Cs<sub>2</sub>N<sub>3</sub>I (I4/mmm), (213) surface plane; r2SCAN+rVV10; surface energy 0.26 J/m²